First-principles data

Crystal & System & Theory & Remark & Activation barrier (from the adsorbed state) [eV] & Transition-state energy (relative to the separated reactants) [eV] & Reverse barrier (from the adsorbed products) [eV] \\
\hline
(101) α-cristobalite SiO$_{2}$ bearing 4.9 CH$_{3}$ groups bonded to Si per nm² & etch step (*O)3Si(CH3) + HF(g) + H2O(g) → (*O)3SiF + CH4(g) + H2O(g) (HF replacing CH3, with H2O as the proton's relay), 1.63 nm² surface cell & RPBE//r2SCAN+rVV10 & r2SCAN+rVV10 missed its lab check on barriers & 2.42 & 2.05 & 3.58 \\